Calculated properties

| Formula | Symmetry | Case | Theory | Calculated lowest direct bandgap [eV] |
|---|---|---|---|---|
| BiSb3Te6 | - | sheet | LAK | 0.982 |
| InGaMgO₄ | R3m | - | GGA-PBEsol | 2.197 |